{"formula": "the reaction CH2OH* → CHOH* + H* on Si-terminated MnP-type RhSi(011) (axes b < a < c)", "xc": "harmonic transition-state theory on optB88-vdW//rev-vdW-DF2", "remark": "the same calculation in rev-vdW-DF2 missed its lab check on barriers", "log10 of the forward rate coefficient in s⁻¹ at 200 °C": 4.6, "log10 of the forward rate coefficient in s⁻¹ at 300 °C": 6.0, "log10 of the forward rate coefficient in s⁻¹ at 400 °C": 7.0, "log10 of the reverse reaction rate per site in s⁻¹ at unit coverages and 300 °C": 9.4}
{"formula": "two-atom system of uncharged Cu and Tc in free space", "case": "ΔE = E_pair − ΣE_atom, lowest electronic state identified", "xc": "scalar-relativistic ωB97M-V", "remark": "not checked against measurements", "interaction energy at a separation of 1.3 Å [eV]": 29.31, "interaction energy at a separation of 1.4 Å [eV]": 18.72, "interaction energy at a separation of 1.5 Å [eV]": 11.83, "interaction energy at a separation of 1.6 Å [eV]": 7.126, "interaction energy at a separation of 1.8 Å [eV]": 1.898, "interaction energy at a separation of 2 Å [eV]": -0.320}
{"formula": "alpha-quartz SiO2", "sg": "P3221, No. 154", "case": "N_i, total magnetization (μB): 1 for q = -2, 0 for q = -3, metastable minimum for q = -3", "xc": "DD-r²SCAN", "remark": "one charge is never the lowest (negative U); an unsure charge correction; one vibration describes it poorly; such barriers missed their lab check, and real ones can be far lower", "classical e⁻ capture barrier (CCD curve crossing, q_initial = -2) [eV]": 0.04, "non-radiative electron-capture barrier by Marcus theory, starting from charge state -2 [eV]": 0.02}
{"formula": "inward hopping of O at the Ir (111) facet", "case": "O coverage 10.3 nm⁻² (6 per cell), least strongly bound atom, lowest-energy subsurface site at depth ≤ 2.15 Å → lowest-energy site at depth 2.15–4.3 Å, others stay on the surface", "xc": "rev-vdW-DF2", "remark": "not checked against measurements", "overall energy barrier without zero-point correction [eV]": 2.93, "ZPE-corrected barrier minus uncorrected barrier [eV]": -0.03, "kinetic prefactor (300 °C) [s⁻¹]": 9.1e+12}
{"formula": "MoO2Cl2 adsorbed on Si-terminated tetragonal MoSi2(112) precovered with 4.8 Cl per nm²", "case": "1.24 nm² cell", "xc": "rev-vdW-DF2", "remark": "the surface itself rearranges; the layer rearranges into a higher form than its reference, and a lower one may exist", "shortest Mo–Si bond length between adsorbate and surface [angstrom]": 2.43, "d_min(Mo_ads-Mo_surf) [angstrom]": 2.62, "shortest Cl–Si bond length between adsorbate and surface [angstrom]": 2.25, "shortest O–Si bond length between adsorbate and surface [angstrom]": 1.66, "shortest O–Mo bond length between adsorbate and surface [angstrom]": 2.18, "longest Mo–Cl bond in the adsorbed species [angstrom]": 2.50}
{"formula": "low-density amorphous InGaZnO4 (4.75 g/cm³)", "case": "In atom (with a share of the trapped electrons; neighbours O at 2.06, 2.13 and 2.22 Å; nearest metal Zn at 2.92 Å; 5.11 Å from the defect) at interstitial H (charge -1; as a hydroxyl; nearest metals Zn at 2.3 Å, In at 2.6 Å, In at 2.7 Å, In at 2.8 Å and Ga at 2.9 Å)", "xc": "LAK ΔSCF on r²SCAN geometries", "remark": "not checked against measurements; a learned potential made the glass; metals trap two of the electrons, and in HSE06 such forms are almost never as stable as charge +1; includes a lasting rearrangement of the glass; without the cell's charged background, about 0.2 eV higher per unit of positive charge", "ΔBE(In 3d) relative to the In mean in the defect-free film [eV]": -0.47}
{"formula": "CH2CHCH* decomposition to C2H2* + CH2* on an Ni-terminated δ-Ni2Si(100) slab with axes labelled so that b < a < c", "xc": "rev-vdW-DF2", "remark": "the surface itself rearranges", "carbon–carbon distance in the transition structure (bond being broken) [angstrom]": 2.06, "imaginary frequency of the transition state (magnitude, rigid slab) [cm^-1]": 263, "net Bader charge of the adsorbate at the transition state [e]": -1.61, "ZPE correction to the forward barrier [eV]": -0.09}
{"formula": "Sn in place of one Si atom 0.3 Å below the Ni/Si-terminated NiSi(111) surface", "case": "axes b < a < c", "xc": "rev-vdW-DF2", "h_Sn above the clean-surface top atomic plane [angstrom]": 0.25, "off-center displacement of Sn [angstrom]": 0.57, "shortest d(Sn–Ni) [angstrom]": 2.51, "shortest d(Sn–Si) [angstrom]": 2.72, "net Bader charge of Sn [e]": 0.38, "max. host atom displacement [angstrom]": 0.17}